Simulation summary

Crystal, Space group, System, Functional, Remark, Result
zinc-blende cadmium sulfide, -, uniaxial strain ε = -2% along [001], DFT (PBEsol), -, "energy relative to the unstrained cell 0.857 meV/atom; uniaxial stress, positive in tension -0.513 GPa"
Hf4CN3, "C2/m, #12", (001)-plane biaxial strain: -1.5%, DFT (PBE), doubtful, energy relative to the unstrained cell 9.521 meV/atom
ordered Cd0.5Zn0.5Te, "R3m, #160", (0001)-plane biaxial strain: -1%, PET-OMat-S (machine-learned potential), -, "energy relative to the unstrained cell 1.524 meV/atom; mean in-plane stress, positive in tension -0.758 GPa"
gallium antimonide, -, (110)-plane biaxial strain: +0.8%, MACE-MPA-0+D3(BJ) (machine-learned potential), -, "energy relative to the unstrained cell 1.215 meV/atom; mean in-plane stress, positive in tension 0.843 GPa"
ordered Ge1.5Si1.5N4, "R3, #146", (0001)-plane biaxial strain: -0.8%, PET-MAD-S 1.6 (machine-learned potential), -, "energy relative to the unstrained cell 2.204 meV/atom; mean in-plane stress, positive in tension -4.415 GPa"
ordered PbS0.875Se0.125, "P2/m, #10", (001)-plane biaxial strain: -1.5%, DFT (r2SCAN), -, "energy relative to the unstrained cell 3.263 meV/atom; mean in-plane stress, positive in tension -1.278 GPa"
In3AlP3As, "Aem2, #39", uniaxial strain ε = -1% along [010], SevenNet-0 (machine-learned potential), -, "energy relative to the unstrained cell 0.585 meV/atom; uniaxial stress, positive in tension -0.736 GPa"
PdNiSi2, "P21/m, #11", (001)-plane biaxial strain: +0.75%, PET-MAD-S 1.6 (machine-learned potential), -, "energy relative to the unstrained cell 1.095 meV/atom; mean in-plane stress, positive in tension 1.729 GPa"
h-boron nitride, "P63/mmc, #194", uniaxial strain ε = -1.5% along [1-100], DFT (LDA), -, "energy relative to the unstrained cell 5.805 meV/atom; uniaxial stress, positive in tension -13.47 GPa"
ordered Ga0.2Al0.8P, "Imm2, #44", uniaxial strain ε = -1% along [010], GFN1-xTB (tight binding), -, "energy relative to the unstrained cell 0.693 meV/atom; uniaxial stress, positive in tension -1.051 GPa"
inverse Heusler Mn2CoAl, -, (001)-plane biaxial strain: +2.4%, DFT (r2SCAN), doubtful, "energy relative to the unstrained cell 5.667 meV/atom; mean in-plane stress, positive in tension 3.296 GPa"
Mn3Sn, "P63/mmc, #194", (0001)-plane biaxial strain: +0.8%, PET-OMat-S (machine-learned potential), -, "energy relative to the unstrained cell 1.540 meV/atom; mean in-plane stress, positive in tension 2.268 GPa"